## monoclinic Hf$_{2}$MoO$_{7}$ (space group Cc, monoclinic)
r2SCAN+rVV10 results
volume: 11.6 Å³ per atom

## rhombohedral SnW$_{2}$Se$_{6}$ (space group R-3m, rhombohedral)
r2SCAN+rVV10 results
formation energy: -0.41 eV per atom

## rhombohedral Cr$_{2}$Ru$_{2}$O$_{11}$ (space group R-3c, rhombohedral)
r2SCAN+U+rVV10 results
formation energy: -1.29 eV per atom

## tetragonal zinc germanium diphosphide (space group P-4m2, tetragonal), temperature: 300
Boltzmann equation in PET-MAD, on a structure that the potential relaxed and DFT didn't results
mean lattice thermal conductivity at 300 K by the Boltzmann equation in a learned potential: 49.89 W/(m K)
lattice thermal conductivity in its best direction at 300 K by the Boltzmann equation in a learned potential: 51.61 W/(m K)
lattice thermal conductivity in its worst direction at 300 K by the Boltzmann equation in a learned potential: 46.43 W/(m K)
ratio of the best direction's lattice thermal conductivity to the worst's at 300 K by the Boltzmann equation in a learned potential: 1.11
mean lattice thermal conductivity with one isotope of each element at 300 K by the Boltzmann equation in a learned potential: 56.98 W/(m K)
mean width of the phonons, as a share of their frequency, at 300 K by the Boltzmann equation in a learned potential: 0.74 %
measured: ZnGeP2 (chalcopyrite, I-42d): thermal conductivity 0.35 W/(cm K) (single crystal)

## orthorhombic Mn$_{5}$CoGe$_{2}$ (space group Amm2, orthorhombic)
r2SCAN results
formation energy: -0.14 eV per atom

## orthorhombic sodium metaantimonate (space group Ima2, orthorhombic)
r2SCAN results
net magnetic moment: 0.00 μB per atom

## rhombohedral Ca$_{3}$Ru (space group R-3m, rhombohedral)
r2SCAN results
density: 2.57 g/cm³
energy above competing phases: 23 meV/atom
cohesive energy: 3.11 eV/atom
states at Fermi level: 0.49 per eV per atom

## cubic KSrTiRuO$_{6}$ (space group F-43m, cubic)
r2SCANh results
formation energy: -2.44 eV per atom